bare TiN(100) versus amorphous SiO2 with 4.1 OH per nm², initial uptake of HfCl4 after the inhibitor pyridine (100 Pa; a full layer wherever it stays), precursor at 10 Pa
functional: transition-state theory on rev-vdW-DF2//r2SCAN+rVV10 (no better than guessing on published processes)
remark: this method missed its lab check on sticking probabilities; first steps on ideal surfaces, not a film's selectivity; one patch of a glass that a learned potential made; the limits are for a further step that takes 1 s or no time; the slab has a lower form; this approach missed its lab check on selectivity; uptake on TiN(100) is rough
lower limit of log10 of the uptake rate on TiN(100) over that on SiO2 (250 °C): -20.6
lower limit of log10 of the uptake rate on TiN(100) over that on SiO2 (350 °C): -19.4
upper limit of log10 of the uptake rate on TiN(100) over that on SiO2 (250 °C): -19.3
upper limit of log10 of the uptake rate on TiN(100) over that on SiO2 (350 °C): -16.1